Computed values

When LTP (LiTi2(PO4)3) (No. 167) is calculated with r2SCAN meta-GGA, the heat of formation is -2.77 eV/atom.